crystal; symmetry; system; method; result
Al₂Ga₂PAs₃; Cm, no. 8; -1% strain applied along the [100] axis; MACE-MPA-0 (machine-learned potential); "energy difference ΔE with respect to the unstrained lattice 0.871 meV per atom; axial stress under uniaxial loading (tensile positive) -1.219 GPa"
ordered Mg₀.₇₅Zn₀.₂₅O; Pm-3m, no. 221; +0.8% isotropic strain within the (001) plane; rigid-ion Morse (force field); "energy difference ΔE with respect to the unstrained lattice 1.198 meV per atom; average in-plane stress (σ_xx + σ_yy)/2 (tensile > 0) 2.488 GPa"
ordered Ga₀.₅Al₀.₅P; R3m, no. 160; -1.2% isotropic strain within the (0001) plane; LDA; "energy difference ΔE with respect to the unstrained lattice 3.681 meV per atom; average in-plane stress (σ_xx + σ_yy)/2 (tensile > 0) -2.518 GPa"
YScSi2O7; C2; -0.8% biaxial strain in the (100) plane; GGA-PBEsol; "energy difference ΔE with respect to the unstrained lattice 1.021 meV per atom; average in-plane stress (σ_xx + σ_yy)/2 (tensile > 0) -1.534 GPa"
cubic lanthanum aluminum oxide; Pm-3m, no. 221; -1.5% strain applied along the [110] axis; MACE-MPA-0 (machine-learned potential); "energy difference ΔE with respect to the unstrained lattice 2.563 meV per atom; axial stress under uniaxial loading (tensile positive) -4.964 GPa"
Al₂Ga₂GeO₈; C2/m, no. 12; +1% strain applied along the [010] axis; PET-MAD-S 1.6 (machine-learned potential); "energy difference ΔE with respect to the unstrained lattice 0.848 meV per atom; axial stress under uniaxial loading (tensile positive) 2.860 GPa"
Cu₄Ag₂Ni; I4mm, no. 107; -3% isotropic strain within the (001) plane; PET-OMat-S (machine-learned potential); "energy difference ΔE with respect to the unstrained lattice 2.004 meV per atom; average in-plane stress (σ_xx + σ_yy)/2 (tensile > 0) -0.911 GPa"
ordered Mg₀.₅Zn₀.₅O; Pmn2₁, no. 31; +2% strain applied along the [010] axis; PBE+D3(BJ); "energy difference ΔE with respect to the unstrained lattice 0.783 meV per atom; axial stress under uniaxial loading (tensile positive) 1.162 GPa"
orthorhombic NiTiSi; Pnma, no. 62; +3% strain applied along the [010] axis; MACE-MPA-0 (machine-learned potential); "energy difference ΔE with respect to the unstrained lattice 5.019 meV per atom; axial stress under uniaxial loading (tensile positive) 4.035 GPa"
AlGa₂InO₆; R3, no. 146; -0.75% isotropic strain within the (0001) plane; MACE-MPA-0 (machine-learned potential); "energy difference ΔE with respect to the unstrained lattice 1.445 meV per atom; average in-plane stress (σ_xx + σ_yy)/2 (tensile > 0) -3.073 GPa"
zinc blende indium(III) arsenide; -; +5.4% [001]/[110] shear strain; revPBE; "energy difference ΔE with respect to the unstrained lattice 8.730 meV per atom; shear stress 1.724 GPa"
SnSi₃CGe₃; Cm, no. 8; +1.5% isotropic strain within the (100) plane; GGA-PBEsol; "energy difference ΔE with respect to the unstrained lattice 5.445 meV per atom; average in-plane stress (σ_xx + σ_yy)/2 (tensile > 0) 2.955 GPa"
Al₃In₃Sc₂N₈; Cmm2, no. 35; +2.25% [100]/[001] shear strain; GGA-PBE; "energy difference ΔE with respect to the unstrained lattice 1.794 meV per atom; shear stress 1.899 GPa"
AlGaInP₃; Imm2, no. 44; +1% isotropic strain within the (001) plane; GFN1-xTB (tight binding); "energy difference ΔE with respect to the unstrained lattice 1.325 meV per atom; average in-plane stress (σ_xx + σ_yy)/2 (tensile > 0) 0.910 GPa"
iron sesquisulfide (Fe₂S₃); R-3c, no. 167; +3% axial strain along [0001] at fixed cross-section; r²SCAN; "energy difference ΔE with respect to the unstrained lattice 7.640 meV per atom; axial stress under uniaxial loading (tensile positive) 5.632 GPa"
ordered HgTe₀.₂₅Se₀.₇₅; P-43m, no. 215; +3% biaxial strain parallel to (001), zero out-of-plane strain; GGA-PBE; "energy difference ΔE with respect to the unstrained lattice 14.32 meV per atom; average in-plane stress (σ_xx + σ_yy)/2 (tensile > 0) 2.196 GPa"